{"compound": "TiAuAl2", "space_group": "P4/mmm", "system": "neutral Ti vacancy (V_Ti), vs. pure elements, 32 atoms/cell", "method": "GGA-PBEsol", "ΔE_f [eV]": 1.91}
{"compound": "LaYInGa", "system": "(110) slab, approximately 8 Å thick, with Pb on the outermost In sites", "method": "HISS+SOC", "vacuum work function [eV]": 3.76}
{"compound": "In3GaPAs3", "space_group": "P1", "system": "neutral In-on-P antisite (In_P), calculated in a cell of 32 atoms", "method": "r²SCAN", "computed HOMO-LUMO gap [eV]": 0.000}
{"compound": "La3Pt2Cu4", "space_group": "C2/m", "system": "(1 1 0)-oriented surface, thickness t = 7.9 Å", "method": "WC", "vacuum work function [eV]": 3.24}
{"compound": "TiVCSi", "space_group": "Pmm2", "system": "neutral vanadium-on-Ti antisite (12-fold site), vs. pure elements, 32 atoms/cell", "method": "DFT-LDA", "remark": "doubtful: it includes the strain energy of another functional's geometry", "ΔE_f [eV]": 0.54}
{"compound": "MgSn2O5", "space_group": "Cmc21", "system": "neutral O vacancy (V_O) (site 4 of 5), vs. pure elements, 32 atoms/cell", "method": "SevenNet-0 (machine-learned potential)", "ΔE_f [eV]": 4.06}
{"compound": "In5Sb2PS3", "space_group": "Pmm2", "method": "sX-LDA", "remark": "doubtful: it includes the strain energy of another functional's geometry", "ΔH_mix relative to In5Sb3S3 (Pmm2) and In5P3S3 (Pmm2) [meV per atom]": 14.88}
{"compound": "In2Ga3PAs4", "space_group": "Imm2", "method": "HLE16", "computed lowest direct bandgap [eV]": 0.485}
{"compound": "V3B2", "space_group": "P4/mbm", "system": "Co substituting for V (12-fold site), 1 in 18", "method": "PET-OMat-S (machine-learned potential)", "substitutional energy [eV]": 0.43}
{"compound": "PdSe2", "space_group": "Pa-3", "system": "(010) surface, 9.0 Å film", "method": "GGA-PBEsol", "specific surface energy [J/m^2]": 0.38}
{"compound": "Ba2PrSbO6", "space_group": "R-3", "method": "HSE12s", "maximum site-projected spin moment [μB]": 1.898}
{"compound": "W2Pt4Ni3", "space_group": "C2/m", "system": "(1 0 0)-oriented surface, thickness t = 8.1 Å", "method": "PET-OMat-S (machine-learned potential)", "specific surface energy [J/m^2]": 2.69}